First-principles data

crystal  case  functional  remark  log₁₀ of the net reaction rate per surface site (s⁻¹) at 150 °C, side reactions ignored  log₁₀ of the net reaction rate per surface site (s⁻¹) at 250 °C, side reactions ignored  log₁₀ of the net reaction rate per surface site (s⁻¹) at 350 °C, side reactions ignored
a-SiO2 (4.1 OH/nm²)  reaction O-[C3H9Si]* + AlMe2(OiPr) → O-AlMe(OiPr)* + [C3H9Si]Me (AlMe2(OiPr) = isopropoxodimethylaluminium) at a full inhibitor layer of (dimethylamino)trimethylsilane (bound by SiMe3(NMe2) + H* → SiC3H9* + C2H7N; 2.8 per nm²), 1.45 nm² cell, gas at 10 Pa  transition-state theory on HSE06-D3(BJ)//r2SCAN+rVV10  not checked against measurements; one patch of a glass that a learned potential made; the slab has a lower form; with estimated vibrations  -17.4  -14.9  -13.2